Simulation summary

Crystal & System & Theory & Remark & Log10 of the uptake rate on Ru(0001) over that on AlN (150 °C) & Log10 of the uptake rate on Ru(0001) over that on AlN (250 °C) & Log10 of the uptake rate on Ru(0001) over that on AlN (350 °C) \\
\hline
pristine Ru(0001) vs. AlN(0001) (top Al layer capped with 75% NH2 and 25% NH3) & initial uptake of tris(acetylacetonato)ruthenium with no inhibitor, precursor supplied at 10 Pa & transition-state theory on r2SCAN+rVV10 (no better than guessing on published processes) & this method missed its lab check on sticking probabilities; first steps on ideal surfaces, not a film's selectivity; this approach missed its lab check on selectivity; uptake on AlN may be too high; uptake on Ru(0001) may be too high & 13.6 & 12.7 & 12.0 \\